rutile-type iridium(IV) oxide, (1 0 0)-oriented surface, d_slab = 11.4 Å by SevenNet-l3i5 (machine-learned potential) -> surface energy σ 1.73 J m-2
orthorhombic TiHfGe₂O₈ (space group Immm) by DFT (PBE) -> D_calc 6.418 g/cm³, mean nearest-neighbour (NN) spacing 1.949 angstrom, lattice parameter a 5.986 angstrom, lattice parameter b 6.521 angstrom, c 6.623 angstrom, average distance between Ti and its 6 nearest neighbours 1.983 angstrom
rhombohedral Ta₃CN₂ (space group R32), neutral vacancy on the C sublattice (VC), 24-atom cell, chemical potentials of the pure elements by DFT (PBEsol) -> defect formation energy 2.13 eV
rhombohedral PbCdSSe (space group R3m), (112̄0)-oriented surface, d_slab = 4.1 Å by vdW-DF-C09 -> E_vac − E_CBM 3.29 eV
FeMo2Ni2 (space group C2/m) by LAK (remark: not the ground state) -> density of electronic states g(E) within roughly 0.4 eV on either side of the Fermi level 0.731 states/eV per atom, spin polarisation of the electronic states near the Fermi level -11.32 %, maximum spin magnetic moment on a single atom 2.855 μB
monoclinic Cd₈Rb₂As₃P₃ (space group P2/m) by DFT (PBE) -> ΔE_f -0.22 eV atom⁻¹
trigonal VTaC (space group P3m1), (112̄0)-oriented surface, d_slab = 4.5 Å by DFT (r2SCAN) (remark: doubtful: it includes the strain energy of another functional's geometry) -> surface energy σ 3.54 J m-2
tetragonal NiCoFe (space group I4mm) by PET-OMat-S (machine-learned potential) -> elastic modulus C44 84.09 GPa